First-principles data

[r²SCAN+rVV10] C26H40O2 (P-1): pressure coefficient of the band gap dE_g/dP = -59.3 meV/GPa, computed derivative of the band gap with respect to ln V = 0.64 eV, computed direct-gap volume deformation potential a_V = 0.64 eV, inverse volume compressibility = 10.8 GPa
[r²SCAN+rVV10] Cs3ScSb2 (Ibam): pressure coefficient of the band gap dE_g/dP = 133 meV/GPa, computed derivative of the band gap with respect to ln V = -1.81 eV, computed direct-gap volume deformation potential a_V = -1.81 eV, inverse volume compressibility = 13.6 GPa
[r²SCAN+rVV10] C12H13N3S (P-1): pressure coefficient of the band gap dE_g/dP = -79.6 meV/GPa, computed derivative of the band gap with respect to ln V = 0.93 eV, computed direct-gap volume deformation potential a_V = 0.71 eV, inverse volume compressibility = 11.7 GPa
[r²SCAN] Li13P4N10Cl3 (Fm-3m): pressure coefficient of the band gap dE_g/dP = 51.8 meV/GPa, computed derivative of the band gap with respect to ln V = -3.76 eV, computed direct-gap volume deformation potential a_V = -4.33 eV, inverse volume compressibility = 72.6 GPa
[r²SCAN+U] Rb3CeF6 (Fm-3m): pressure coefficient of the band gap dE_g/dP = -7.0 meV/GPa, computed derivative of the band gap with respect to ln V = 0.20 eV, computed direct-gap volume deformation potential a_V = 0.19 eV, d ln μ/d ln V of the magnetic moment μ = 0.00, inverse volume compressibility = 29.4 GPa
[r²SCAN+rVV10] Pd(NO3)2·2H2O (P21/c): pressure coefficient of the band gap dE_g/dP = -3.9 meV/GPa, computed derivative of the band gap with respect to ln V = 0.10 eV, computed direct-gap volume deformation potential a_V = 0.26 eV, inverse volume compressibility = 24.7 GPa
[r²SCAN] BiSF (P63mc): pressure coefficient of the band gap dE_g/dP = 15.7 meV/GPa, computed derivative of the band gap with respect to ln V = -0.66 eV, computed direct-gap volume deformation potential a_V = 1.53 eV, inverse volume compressibility = 42.5 GPa
[r²SCAN] La3PtGa5O14 (P321): pressure coefficient of the band gap dE_g/dP = 13.0 meV/GPa, computed derivative of the band gap with respect to ln V = -1.84 eV, computed direct-gap volume deformation potential a_V = -2.04 eV, inverse volume compressibility = 142 GPa
[r²SCAN+rVV10] AgSbH2Cl8 (C2/m): pressure coefficient of the band gap dE_g/dP = -37.7 meV/GPa, computed derivative of the band gap with respect to ln V = 0.45 eV, computed direct-gap volume deformation potential a_V = 0.45 eV, inverse volume compressibility = 12.0 GPa
[r²SCAN+U+rVV10] CrI3 (R-3): pressure coefficient of the band gap dE_g/dP = -64.6 meV/GPa, computed derivative of the band gap with respect to ln V = 1.05 eV, computed direct-gap volume deformation potential a_V = 0.25 eV, d ln μ/d ln V of the magnetic moment μ = 0.19, inverse volume compressibility = 16.3 GPa
[r²SCAN+rVV10] (C10H6)(C8H4N2) (P-1): pressure coefficient of the band gap dE_g/dP = 13.4 meV/GPa, computed derivative of the band gap with respect to ln V = -0.14 eV, computed direct-gap volume deformation potential a_V = -0.01 eV, inverse volume compressibility = 10.2 GPa
[r²SCAN] EuBS3O12 (C2/c): pressure coefficient of the band gap dE_g/dP = 62.8 meV/GPa, computed derivative of the band gap with respect to ln V = -3.04 eV, computed direct-gap volume deformation potential a_V = -3.03 eV, d ln μ/d ln V of the magnetic moment μ = 0.19, inverse volume compressibility = 48.4 GPa